Calculations on RhInCu2 (space group Pmm2) (on the lattice of RhAgCu2) with DFT-r2SCAN yield a mean distance to the nearest neighbour of 2.588 Å and a mean distance from the In site to its 12 nearest neighbours of 2.692 Å. With DFT-r2SCAN, we obtain for Ti2Mo8AlNi (space group P-1) (under 6 GPa pressure) a longest distance from Al to its first shell of neighbours of 3.158 Å and a change in volume of -2.715 %. With r2SCAN+rVV10, we obtain for Ge2As2Te5 (space group P-3m1) (under uniaxial strain of +1.5% in the [0001] direction) a mean transverse strain of -0.243 %. Calculations on A15 V3Si (space group Pm-3n) with TM yield a density of states within about 0.2 eV of the Fermi level of 1.505 states/eV per atom. Calculations on V6AlGa (space group P-4m2) (-1.5% biaxial strain parallel to (001), zero out-of-plane strain) with DFT-PBEsol yield a calculated band gap of 0.00 eV. With RPA@r2SCAN, we obtain for CaLi4As2 (space group R-3m) (remark: doubtful: it includes the strain energy of another functional's geometry) a formation energy of -0.97 eV per atom. Calculations on NbIrGe (space group P-42m) with DFT-HSE06 yield a formation energy of -0.54 eV per atom. Calculations on CaMgMnGa2 (space group P4/mmm) with DFT-r2SCAN yield a density of states within about 0.2 eV of the Fermi level of 0.360 states/eV per atom, a spin polarisation near the Fermi level of 0.29 % and a largest spin moment on one atom of 1.878 μB. With DFT-r2SCAN, we obtain for CdYPd5AsP (space group P4mm) a density of states within about 0.2 eV of the Fermi level of 0.249 states/eV per atom. With MACE-MPA-0 (machine-learned potential), we obtain for Sr2GeS4 (space group P2_1/m) a formation energy of -1.41 eV per atom. With mTASK, we obtain for CaSbO3 (space group C2/m) (at the lattice parameters of SrSbO3) (remark: doubtful) a hole mass (harmonic mean over directions) of 0.987 m_e. With DFT-r2SCAN, we obtain for SrPtO3 (space group P6_3/mmc) a hole mass (harmonic mean over directions) of 1.770 m_e. Calculations on AgAlO2 (space group P6_3/mmc) (+2.4% shear, axes [11-20] and [1-100]) with DFT-PBEsol (remark: doubtful: two programs disagree under PBEsol) yield a hole mass (harmonic mean over directions) of 2.324 m_e. With DFT-r2SCAN, we obtain for In2Al4As3Bi3 (space group P3m1) a bulk modulus of 52 GPa. Calculations on K2HfHF5 (space group Amm2) (under 8 GPa pressure) with DFT-PBEsol yield a volume of 11.9 Å³ per atom. With DFT-PBEsol, we obtain for TaTi2O6 (space group P-31c) a net magnetic moment of 0.08 μB per atom. Calculations on HfSnPt2Te8 (space group C2/m) with rev-vdW-DF2 yield a formation energy of -0.41 eV per atom. Calculations on MgAu5P (space group P4/mmm) with PBEsol+D3(BJ) yield a formation energy of -0.15 eV per atom. With DFT-PBEsol, we obtain for Sc4GeTe3 (space group Pm-3m) a Poisson's ratio (Hill average) of 0.272, a longitudinal speed of sound in a polycrystal of 4.780 km/s, a transverse speed of sound in a polycrystal of 2.677 km/s and an elastic Debye temperature of 310.1 K. Calculations on SrAu3Ge (space group P4/nmm) with DFT-HSE06 yield a formation energy of -0.51 eV per atom. With HSE06+D3, we obtain for CBr2Se4 (space group Pna2_1) (under uniaxial strain of -0.75% in the [010] direction) a calculated band gap of 2.47 eV. Calculations on Nb2ReS4Se2 (space group P3m1) with optB88-vdW yield a calculated band gap of 0.00 eV. With DFT-PBEsol, we obtain for W4Ir2PtAg (space group Pmm2) (-0.5% biaxial strain parallel to (001)) a density of states within about 0.2 eV of the Fermi level of 0.528 states/eV per atom, an energy relative to the unstrained cell of 1.628 meV/atom and a mean in-plane stress, positive in tension of -3.338 GPa. With DFT-HSE06, we obtain for CaSc2Te4 (space group I422) a volume of 34.4 Å³ per atom.